Task: estimate the r²SCAN+rVV10 result for monoclinic Sc₄SbTe₄ [#12] (elements: Sb and Te).
Answer: energy of the cheapest swap of Sb and Te 0.41 eV